{"compound": "anatase TiO2 co-doped with 1 Al substituting for Ti and 1 interstitial Li per 16 formula units", "system": "lowest-energy config. found, stress σ = 0, s.g. C2, ideal anatase axes a ≤ b", "method": "DFT (LDA)", "remark": "not checked against measurements; includes local shifts around the defects", "mean polar displacement of Ti along a [Å]": 0.004, "mean polar displacement of Ti along b [Å]": 0.004, "mean polar displacement of Ti along c [Å]": 0.000, "ionic polarization from formal charges [μC/cm²]": 0.8}
{"compound": "the gas-phase oxidative addition Ir(acac) + CH3CH2I → Ir(C2H5)(acac)I", "system": "acac: acetylacetonate", "method": "ωB97M-V//ωB97X-D3(BJ)", "remark": "this method missed its lab check on transition metals' reaction enthalpies", "reaction enthalpy at 298 K [kJ/mol]": -348.5, "Gibbs energy of reaction at 100 °C and 1 bar [kJ/mol]": -279.4, "Gibbs energy of reaction at 200 °C and 1 bar [kJ/mol]": -260.2, "Gibbs energy of reaction at 300 °C and 1 bar [kJ/mol]": -241.1, "Gibbs energy of reaction at 400 °C and 1 bar [kJ/mol]": -222.1}
{"compound": "antipolar Pbca phase of ZrO2 with Al substituted on 6.25% of the cation sites and 1.56% of the O sites vacant for charge compensation", "system": "coherent with the (111) plane of the polar phase at -2% biaxial strain, in its own most stable orientation, one SQS supercell (Zr30Al2O63)", "method": "HSE06 on r2SCAN+rVV10 geometries", "remark": "not checked against measurements", "calculated band gap (counting any defect levels) [eV]": 5.3}
{"compound": "Ta(NtBu)(NEt2)3 adsorbed on bare monoclinic HfO2(-111)", "system": "coverage 0.57 per nm², intact", "method": "RPBE-D3//r2SCAN+rVV10", "remark": "not checked against measurements", "adsorption energy (negative if bound) [eV]": -2.19}
{"compound": "(2,4-dimethylpentadienyl)(ethylcyclopentadienyl)ruthenium adsorbed on TiN(111), with a full layer of O in the places of the next N, and H on one O in three", "system": "associative (non-dissociative) adsorption at 1.08 nm⁻²", "method": "r2SCAN+rVV10", "remark": "not checked against measurements; an idealized termination", "adsorption energy (negative if bound) [eV]": -1.30}
{"compound": "gas-phase dissociation CrMe2⁻ → CrMe + CH3⁻", "method": "ωB97M-V//ωB97X-D3(BJ)", "remark": "not checked against measurements", "dissociation energy at 0 K [eV]": 2.92}
{"compound": "Si", "system": "gallium-zinc pair (Ga_Si–Zn_Si), charge 0, spin 1/2, about Cs symmetry, nucleus: Zn with 3 Si at 2.32 to 2.40 Å, part of the defect, 2.39 Å from the atom with the most spin", "method": "DD-PBE0 on HSE06 geometries", "remark": "probably depends on the cell's size", "quadrupole coupling eQVzz/h of ⁶⁷Zn [MHz]": 56.9, "net spin on the atom (in its Voronoi cell) [electrons]": 0.080}
{"compound": "CN* on Si-terminated IrSi(011) (axis setting b < a < c)", "system": "A = 1.57 nm²", "method": "rev-vdW-DF2", "work function (10.2 per nm²) [eV]": 9.16, "mean Bader charge per adsorbate (10.2 per nm²) [e]": -0.56}
{"compound": "gaseous Pt(acac)", "system": "name: (acetylacetonato)platinum", "method": "binary-encounter-Bethe (BEB) theory on Hartree-Fock orbitals with an ωB97M-V threshold", "remark": "not checked against measurements; Hartree-Fock's electronic state may differ from DFT's", "peak total electron-impact ionization cross section [Å²]": 20.5, "electron energy at the peak of the ionization cross section [eV]": 80}
{"compound": "α-cristobalite SiO2(101) with 4.9 single silanols per nm²", "system": "surface O atom (bonded to H and Si, and to Mg of the adsorbate; donating an H bond to Cl; level with the adsorbate-free surface's top heavy atom; one of 2 alike) beside the adsorbed product of the step Mg-O-H* + HfCl4 → Mg-O-HfCl3* + HCl (earlier: MgCp2 binds at O-H and loses Cp as CpH, then H2O replaces the grafted group's Cp with OH, releasing CpH), coverage 0.61 per nm²", "method": "HSE06 ΔSCF on r2SCAN+rVV10 geometries", "remark": "its lab check passed, but had no case like this; the product may have lower forms", "core-level O 1s binding energy (from the vacuum level of the adsorbate-free surface, calibrated to one measured line) [eV]": 539.10, "core-level O 1s binding-energy shift (relative to the substrate's own line) [eV]": 1.15}
{"compound": "silicon-doped HfO2, monoclinic P21/c polymorph, 6.25% cation-site doping", "system": "fully relaxed Hf30Si2O64 supercell, one special quasi-random structure", "method": "DFT-HSE06", "remark": "not checked against measurements", "shortest edge of the pseudocubic cell [Å]": 5.108, "middle edge of the pseudocubic cell [Å]": 5.127, "longest edge of the pseudocubic cell [Å]": 5.340}
{"compound": "atomic chlorine overlayer on ZrSi2(021) (Si termination, c < a < b)", "system": "A = 0.92 nm²", "method": "r2SCAN+rVV10//rev-vdW-DF2", "remark": "not checked against measurements; the surface itself rearranges; at best metastable in rev-vdW-DF2; may be far too high, as forms that rebuild the surface were set aside", "mean formation energy per adsorbate (12.0 per nm², against Cl2(g)) [eV]": -1.93}